Computed values

Compound  Space group  System  Functional  Remark  Zr Bader charge q (ground state) [e]  Change in Zr Bader charge relative to the perfect crystal [e]
HfZrO4  Pc  La on Zr's site next to a vacancy of O, polar orthorhombic phase, Hf and Zr in alternate (001) planes, charge +1, on the O site with 2 Zr at 2.04 to 2.16 Å and 1 Hf at 2.13 Å, atom: Zr with 7 O at 2.00 to 2.89 Å, 2.4 Å from the defect  DFT-r2SCAN  -  2.63  -0.04
monoclinic ZrO2  P21/c  V_O–Sr_Zr, charge -2, on the O site with 3 Zr at 2.05 to 2.16 Å, atom: Zr with 6 O at 2.09 to 2.38 Å, 2.0 Å from the defect  DFT-r2SCAN  the vacancy's electrons may be shared out unevenly  2.02  -0.64